DFT results

HSE06+D3(BJ) predicts that Sn4GeS4Se6 [Cm] has an electron band mass of 0.40 m_e.
EV93 gives the (100) surface of LaY4P5 [Immm] (8.0 Å film) an E_vac − E_CBM of 3.17 eV.
r2SCAN gives a TiCo5Al4(101) slab [P4/mmm, tetragonal] (film thickness 5.6 Å) (remark: doubtful) a surface energy γ of 2.65 J/m^2.
PBEsol+SOC gives the (001) surface of Co4InS8 [F-43m] (4.8 Å film) a density of states within about 0.2 eV of the Fermi energy of 0.498 states/eV per atom, a maximum spin magnetic moment on a single atom of 0.626 Bohr magnetons and a maximum absolute site-resolved orbital moment m_orb of 0.019 Bohr magnetons.
PET-OMAD-S (machine-learned potential) gives In3AlSbAs3 [Amm2, orthorhombic] an isotropic shear modulus μ (Hill approximation) of 25.24 GPa, a Young's modulus (Voigt–Reuss–Hill average) of 65.31 GPa, a largest normal-mode wavenumber at the simulation cell's Brillouin-zone center of 326.4 cm⁻¹, a ΔE_mix vs. Amm2 In3AlSb4 and Amm2 In3AlAs4 of 7.168 meV per atom, a Poisson's ratio (Voigt–Reuss–Hill average) of 0.294 and a HV (empirical estimate) of 3.811 GPa.
PBEsol predicts that an Y2Sc3(110) slab [I4/mmm, tetragonal] (film thickness 4.8 Å) has a density of states within about 0.2 eV of the Fermi energy of 3.038 states/eV per atom.
TASK predicts that KMgCuS2 [P-1] has a theoretical widest gap in the density of states around EF of 3.710 eV and a theoretical HOMO-LUMO energy gap ΔEHL of 3.710 eV.
PBEsol gives neutral antisite Ag on the Au sublattice (AgAu) (next to 2 Ag, 7 Au and 2 Ge) in Au6Ag2Ge [Cmmm, orthorhombic] (27-atom supercell) (remark: doubtful: the cells may differ in a second way, such as a distortion that only some of them made, so their differences needn't come from the stated change) a density of states within about 0.4 eV of the Fermi energy of 0.318 states/eV per atom.
LDA predicts that Rh4LiSn7 [C2/m, monoclinic] (near pair) has a density of states within about 0.4 eV of the Fermi energy of 0.466 states/eV per atom.
r2SCAN gives neutral antisite Co on the Ti sublattice (CoTi) (site 1 of 3) in Ti5Co6Ni [C2/m, monoclinic] (24-atom supercell) an avg. 1NN radial relaxation around the defect (+ outward, − inward) of -0.041 Å and a maximum host-atom displacement of 0.097 Å.
PBEsol gives Zr4N5 [C2/m, monoclinic] a density of states within about 0.4 eV of the Fermi energy of 0.196 states/eV per atom.
rVV10 gives a Zr substitutional on Nb (ZrNb) (site 2 of 2) in MnNb2S4Se2 [P3m1, trigonal] (1 out of 8) (remark: not the ground state) a density of states within about 0.4 eV of the Fermi energy of 0.596 states/eV per atom, a spin polarisation near the Fermi level of -8.62 %, a net spin magnetisation per cell of 14.31 Bohr magnetons and a maximum spin magnetic moment on a single atom of 2.795 Bohr magnetons.
PBEsol predicts that the (110) surface of Sr2MgSn [Fm-3m] (17.0 Å film) has a workfunction of 2.93 eV.
rVV10 predicts that a sheet of NbW2MoS8 [Pm] (2 layers) has a density of states within about 0.2 eV of the Fermi energy of 0.330 states/eV per atom.
HSE06 predicts that an InAl3P2As2(010) slab [Cm, monoclinic] (film thickness 10.0 Å) has an average nearest-neighbor distance ⟨dNN⟩ of 2.391 Å, a slab thickness between the outermost nuclei of 8.523 Å and a min. internuclear distance of 2.311 Å.
LDA gives Mg2Pt5As2 [P4/mmm, tetragonal] a density of states within about 0.4 eV of the Fermi energy of 0.350 states/eV per atom.